DFT results

Compound; System; Theory; Remark; Mean length of the S atom's bonds to the host (in an adatom's place) [Å]
clean Si(111)-(2×2) with adatoms; neutral S atom on Si's site, 1.54 nm² supercell; r²SCAN+rVV10; "includes a rearrangement of the surface; the dopant has lost some of that site's bonds"; 2.52